LiBH$_4$ (lithium tetrahydridoborate) (space group I-4, tetragonal) was studied in r2SCAN+rVV10, where its volume equals 8.2 Å³/atom. Mg$_2$PRh (space group Fm-3m, cubic) was studied in DFT-r2SCAN, where its formation energy equals -0.28 eV/atom. GeS$_2$ (germanium disulphide) (space group P4$_2$/nmc, tetragonal) was studied in r2SCAN+D4, where its magnetic moment equals 0.00 μB/atom. Within derived from G0W0 from r2SCAN (with r2SCAN's spin-orbit coupling added), BaHMgSb (space group P4/nmm, tetragonal) is found to have a computed mismatch between 1.7 eV and the gap by G0W0 with spin-orbit coupling of 0.04 eV. SrIn2O4 (space group Pnma) was studied in DFT-r2SCAN, where its hole mass in the heaviest direction equals 8.84 mₑ, its holes' distance to the next band at their edge equals 0.01 eV, its electrons' least distance to the next band, among the states near their edge equals 1.58 eV, its holes' least distance to the next band, among the states near their edge equals 0.00 eV, its distance from the electrons' edge to the other spin's equals 0.00 eV and its distance from the holes' edge to the other spin's equals 0.00 eV. Within Boltzmann equation in PET-OMAD (on a structure that the potential relaxed and DFT didn't), AsS$_2$ScSn (space group Pmn2$_1$, orthorhombic) (temperature: 300) is found to have a mean lattice thermal conductivity at 300 K by the Boltzmann equation in a learned potential of 3.80 W/(m K), a lattice thermal conductivity in its best direction at 300 K by the Boltzmann equation in a learned potential of 6.30 W/(m K), a lattice thermal conductivity in its worst direction at 300 K by the Boltzmann equation in a learned potential of 1.60 W/(m K), a ratio of the best direction's lattice thermal conductivity to the worst's at 300 K by the Boltzmann equation in a learned potential of 3.96, a mean lattice thermal conductivity with one isotope of each element at 300 K by the Boltzmann equation in a learned potential of 3.90 W/(m K) and a mean width of the phonons, as a share of their frequency, at 300 K by the Boltzmann equation in a learned potential of 1.5 %. FHO (space group P2$_1$2$_1$2$_1$, orthorhombic) was studied in r2SCAN+rVV10, where its magnetic moment equals 0.00 μB/atom. Ca$_4$Li$_3$N$_4$Rh (space group Cmmm, orthorhombic) was studied in phonons alone in r2SCAN, at 300 K, where its mean free path of electrons at 300 K in r2SCAN equals 25.2 nm. Fe$_4$LaSb$_{12}$ (space group Im-3, cubic) was studied in DFT-r2SCAN, where its magnetic moment equals 0.00 μB/atom. C14 Laves phase Na2Ba (space group P63/mmc) was studied in DFT-r2SCAN, where its width of the hyperbolic range of photon energy equals 0.00 eV, its chroma C* equals 9, its lightness L* equals 89, its redness a* equals -3, its yellowness b* equals 9 and its least plasma energy over polarisations equals 1.90 eV. HfInN$_4$Nb (space group Ima2, orthorhombic) was studied in DFT-r2SCAN, where its density equals 7.94 g/cm³, its energy above competing phases equals -6 meV/atom and its cohesive energy equals 5.98 eV/atom. H$_6$RuSrZn (space group R3m, rhombohedral) was studied in DFT-r2SCAN, where its magnetic moment equals 0.00 μB/atom. Within DFT-r2SCAN, YbPdSn2 (space group Cmcm) is found to have a resistivity at 300 K of 21.6 μΩ cm. LiSSe$_6$SiY$_3$ (space group P2$_1$, monoclinic) was studied in r2SCAN+rVV10 (remark: without LO-TO splitting), where its highest zone-center phonon equals 439 cm-1. Within DFT-r2SCAN, BaCu$_2$Sb$_4$ (space group I4/mmm, tetragonal) is found to have a highest vibration at Γ, without the longitudinal shift of 194 cm⁻¹ and a lowest optical vibration of -38 cm⁻¹. Within DFT (LDA), B$_4$Ba$_2$Rh$_5$ (space group Fmmm, orthorhombic) is found to have a depth of absorption at 30.4 nm by TDDFT of 18.9 nm, a depth of absorption at 58.4 nm by TDDFT of 5.3 nm, a reflectance at 30.4 nm by TDDFT of 1.16 % and a reflectance at 58.4 nm by TDDFT of 18.5 %. Within DD-r2SCANH, tetragonal sodium tetrathiophosphate is found to have an excess of the least direct gap over the band gap by DD-r2SCANH of 0.00 eV. Mo$_2$O$_7$Tl$_2$ (space group P-1, triclinic) was studied in r2SCAN+rVV10, where its change of the mean refractive index with pressure equals 37.76 10⁻³ per GPa, its largest stress-optic coefficient equals 39.17 per TPa, its largest acousto-optic figure of merit for longitudinal sound equals 91.7 10⁻¹⁵ s³/kg and its largest Brillouin figure n⁷p²/ρv equals 1025 10⁻⁹ m² s/kg. Within r2SCAN+rVV10, tetradymite-type Hf$_2$PTe$_2$ (space group R-3m, rhombohedral) is found to have a magnetic moment of 0.00 μB/atom. Within r2SCAN+rVV10, ScOCl (scandium oxide chloride) (space group Pmmn, orthorhombic) is found to have a lowest optical vibration at Γ of 79 cm⁻¹, a highest vibration at Γ, with the longitudinal shift of 672 cm⁻¹ and a least principal static permittivity of 4.49. Ba2GeBr6 (space group P31m) was studied in r2SCAN+rVV10, where its magnetic moment equals 0.00 μB/atom. Br$_2$Rb (space group I4/mmm, tetragonal) was studied in DFT-r2SCAN, where its electronic permittivity equals 3.79. Within DFT-r2SCAN, LaCuAl4Si2 (space group P4/mmm) is found to have a logarithmic mean energy of the phonons that couple in r2SCAN of 13.3 meV, a London penetration depth without defects in r2SCAN of 67 nm, a coherence length without defects in r2SCAN of 250 nm, a spread of the superconducting gap over the Fermi surface in r2SCAN of 55 % and a product of λ and the phonons' mean square energy in r2SCAN of 299 meV². Within r2SCAN+rVV10 with independent particles and G0W0's gap, where absorption reaches 1 per μm, Cl$_3$InMg (space group Pm-3m, cubic) is found to have a photon energy at which absorption reaches 1 per μm of 5.65 eV.